{"formula": "Pd4B", "sg": "P4_122, No. 91", "xc": "r²SCAN", "ρ_calc [g cm⁻³]": 10.65, "formation energy with respect to competing phases [meV atom⁻¹]": 6, "E_coh per atom [eV/atom]": 4.76, "N(EF) [per eV per atom]": 0.32}
{"formula": "rutile TiO2", "sg": "P42/mnm", "xc": "GGA-PBEsol", "ρ_calc [g cm⁻³]": 4.28, "formation energy with respect to competing phases [meV atom⁻¹]": 21, "experimental value": "density = 4.2 g/cm³ (rutile, 293 K)"}
{"formula": "ilmenite-type NiMnO3", "sg": "R-3, No. 148", "xc": "r2SCAN+U", "ρ_calc [g cm⁻³]": 5.67, "formation energy with respect to competing phases [meV atom⁻¹]": -43}
{"formula": "Fe15Cu5Al9", "sg": "Cmmm, No. 65", "xc": "r²SCAN", "ρ_calc [g cm⁻³]": 6.50, "formation energy with respect to competing phases [meV atom⁻¹]": 76, "E_coh per atom [eV/atom]": 4.34, "N(EF) [per eV per atom]": 0.46}
{"formula": "Cs2F", "sg": "P-4m2", "xc": "r2SCAN+rVV10", "ρ_calc [g cm⁻³]": 2.67, "E_coh per atom [eV/atom]": 2.65, "N(EF) [per eV per atom]": 0.447}
{"formula": "LiSrCaAlO4", "sg": "P2_1, No. 4", "xc": "r2SCAN+rVV10", "ρ_calc [g cm⁻³]": 3.62, "formation energy with respect to competing phases [meV atom⁻¹]": 72, "E_coh per atom [eV/atom]": 5.64}
{"formula": "Co3Ge2As", "sg": "Pnma, No. 62", "xc": "r²SCAN", "ρ_calc [g cm⁻³]": 8.44, "formation energy with respect to competing phases [meV atom⁻¹]": 16, "E_coh per atom [eV/atom]": 4.27, "N(EF) [per eV per atom]": 0.20}
{"formula": "Ba3AuI5", "sg": "P-6m2, No. 187", "xc": "r2SCAN+rVV10", "ρ_calc [g cm⁻³]": 5.82, "formation energy with respect to competing phases [meV atom⁻¹]": 55, "E_coh per atom [eV/atom]": 3.79}
{"formula": "RbAg7Bi8F32", "sg": "P4/mmm, No. 123", "xc": "r2SCAN0", "ρ_calc [g cm⁻³]": 7.05, "formation energy with respect to competing phases [meV atom⁻¹]": 24}
{"formula": "Ti4Fe3Co", "sg": "R-3m, No. 166", "xc": "r²SCAN", "ρ_calc [g cm⁻³]": 6.65, "formation energy with respect to competing phases [meV atom⁻¹]": 7, "E_coh per atom [eV/atom]": 4.95, "N(EF) [per eV per atom]": 0.35}
{"formula": "Pd2ZnAl", "sg": "I4/mmm, No. 139", "xc": "r²SCAN", "ρ_calc [g cm⁻³]": 9.01, "formation energy with respect to competing phases [meV atom⁻¹]": 16, "E_coh per atom [eV/atom]": 4.06, "N(EF) [per eV per atom]": 0.35}
{"formula": "PdPbSn", "sg": "Cmce, No. 64", "xc": "r²SCAN", "ρ_calc [g cm⁻³]": 10.23, "formation energy with respect to competing phases [meV atom⁻¹]": 73, "N(EF) [per eV per atom]": 0.50}
{"formula": "Ag3AsS3", "sg": "R3c", "xc": "r2SCAN+rVV10", "ρ_calc [g cm⁻³]": 5.62, "formation energy with respect to competing phases [meV atom⁻¹]": -3, "E_coh per atom [eV/atom]": 3.27, "experimental value": "density = 5.57 g/cm³ (proustite)"}
{"formula": "Al2SnSe2S2", "sg": "C2/c, No. 15", "xc": "GGA-PBEsol", "ρ_calc [g cm⁻³]": 3.98, "formation energy with respect to competing phases [meV atom⁻¹]": 53}
{"formula": "Na3Ga3Sb4", "sg": "I-43d, No. 220", "xc": "r²SCAN", "ρ_calc [g cm⁻³]": 5.09, "formation energy with respect to competing phases [meV atom⁻¹]": 106, "E_coh per atom [eV/atom]": 2.47}
{"formula": "Li4Fe3CrO8", "sg": "P-4m2, No. 115", "xc": "r2SCAN+U", "ρ_calc [g cm⁻³]": 4.40, "formation energy with respect to competing phases [meV atom⁻¹]": 10}